Calculated properties

At the r2SCAN level, MgNiZn (Imma, no. 74) shows a net magnetic moment of 0.00 μB/atom.
At the HSE06 level, OsPS (P21/c) shows a computed band gap of 1.67 eV.
At the PBE against the same mixture level, YPt<sub>2</sub>Pb (P6<sub>3</sub>/mmc, no. 194) (compare: mixture) shows an energy in PBE above the mixture of its competing phases of 72 meV per atom.
According to r2SCAN, KNaCo<sub>4</sub>As<sub>4</sub> (P4/mmm, no. 123) has a formation energy of -0.34 eV/atom.
According to r2SCAN, Hf3Os3Si2As (P-6) has a bulk modulus of 233 GPa.
At the r2SCAN level, Li2BaO2 (P-3m1) shows a formation energy of -2.16 eV/atom.
According to r²SCAN+rVV10, Bi<sub>8</sub>B<sub>27</sub>O<sub>36</sub>F<sub>9</sub> (P1, no. 1) (without spin polarization) has a formation energy of -2.34 eV/atom.
As measured, HgIn2S4 (spinel, Fd-3m) has a density of 5.79 g/cm³. According to r2SCAN, HgIn<sub>2</sub>S<sub>4</sub> (P-42c, no. 112) has a density of 5.09 g/cm³, an energy above competing phases of 41 meV/atom and a cohesive energy of 3.04 eV/atom.
In the lab, NaOH (α, Cmcm) shows a formation enthalpy of -426.6 kJ/mol, or -1.474 eV/atom (298 K). According to r²SCAN+rVV10, NaOH (Ama2, no. 40) has a formation energy of -1.45 eV/atom.
Experiment gives SnI2 (C2/m) a band gap of 2.4 eV. According to HSE06, SnI<sub>2</sub> (C2/m, no. 12) has a computed band gap of 2.17 eV.
According to HSE06, CsRb<sub>3</sub>Te<sub>2</sub> (P2<sub>1</sub>/m, no. 11) has a computed band gap of 2.58 eV.
At the r²SCAN+U level, CsMn<sub>2</sub>F<sub>6</sub> (Imma, no. 74) shows a density of 3.97 g/cm³ and an energy above competing phases of -11 meV/atom.
At the r2SCAN level, RaLaCuSe3 (Cmcm) shows a density of 6.35 g/cm³, an energy above competing phases of -47 meV/atom and a cohesive energy of 4.65 eV/atom.
According to r²SCAN+rVV10, KGaS<sub>2</sub> (I-42d, no. 122) has a computed band gap of 3.12 eV.
According to HSE06, Si(TeO3)2 (P21) has a computed least direct gap of 4.77 eV.
At the r²SCAN+U level, Ge<sub>2</sub>MoO<sub>6</sub> (P4<sub>2</sub>/mnm, no. 136) shows a density of 6.19 g/cm³.
At the r2SCAN level, AgRuO<sub>3</sub> (R-3, no. 148) shows a computed least direct gap of 0.60 eV.
According to r2SCAN, Rb<sub>2</sub>Hg<sub>3</sub>Te<sub>4</sub> (Ibam, no. 72) has a volume of 38.0 Å³/atom.
At the r2SCAN level, Pa<sub>2</sub>Ru<sub>2</sub>Sn (I4<sub>1</sub>/amd, no. 141) shows a formation energy of -0.62 eV/atom.
At the r²SCAN+rVV10 level, Cs<sub>3</sub>Bi<sub>2</sub>Br<sub>9</sub> (R3m, no. 160) shows a net magnetic moment of 0.00 μB/atom.
At the r²SCAN+rVV10 level, ThScSb (P4/nmm, no. 129) shows a formation energy of -0.84 eV/atom.
According to HSE06, TcCl<sub>2</sub>F<sub>2</sub> (I-42m, no. 121) has a computed band gap of 2.81 eV.
At the r²SCAN+rVV10 level, TlTaS<sub>3</sub> (Pnma, no. 62) shows a bulk modulus of 25 GPa.
According to r2SCAN, Ti<sub>6</sub>PdCd<sub>2</sub> (I4/mmm, no. 139) (without spin polarization) has a volume of 17.4 Å³/atom.
According to HSE06, Ac<sub>2</sub>MgSe<sub>4</sub> (Pnma, no. 62) has a volume of 34.7 Å³/atom.
At the r2SCAN level, CoAsTe (P21/c) shows a density of 7.85 g/cm³, an energy above competing phases of 0 meV/atom, a cohesive energy of 3.51 eV/atom and a states at Fermi level of 0.12 per eV per atom.
According to r2SCAN, CsAsF<sub>6</sub> (R-3m, no. 166) has an electronic permittivity by r2SCAN of 1.96.
At the a study of an altermagnet's splitting in HSE06 (with r²SCAN+U's k-mesh correction) level, CaFeVO<sub>5</sub> (C2/c, no. 15) shows a mean altermagnetic splitting in HSE06 of 0.029 eV.
As measured, GeSe (Pnma) has a density of 5.6 g/cm³ (orthorhombic, 298 K) and a cohesive energy of 642 kJ/mol (heats of formation). According to r²SCAN+rVV10, alpha-GeSe (Pnma) has a density of 5.32 g/cm³, an energy above competing phases of 29 meV/atom and a cohesive energy of 3.59 eV/atom.
According to r2SCAN, LiMn<sub>4</sub>AsSe<sub>3</sub> (Cm, no. 8) has a computed band gap of 1.35 eV.
At the HSE06 level, Li<sub>2</sub>BeSiO<sub>4</sub> (Pmn2<sub>1</sub>, no. 31) shows a computed band gap of 7.59 eV.
At the r²SCAN+rVV10 level, PbBi<sub>2</sub>O<sub>4</sub> (I4/mmm, no. 139) shows a volume of 17.8 Å³/atom.